gallium arsenide (GaAs) (F-43m), Fe_Ga substitutional defect in the Ga core of a pure-edge Lomer dislocation, Burgers vector 1/2⟨110⟩, line along ⟨110⟩, glide plane (001), core structure: 5/7 ring, one defect per 16.0 Å of line by HSE06 on r2SCAN geometries (remark: the same calculation in r2SCAN missed its lab check in Si; may be much too strong, as the cell's other dislocations add to the shear; the crystal between the cell's cores is strongly sheared) => dislocation binding energy of the defect with charge 0, positive if attractive 0.24 eV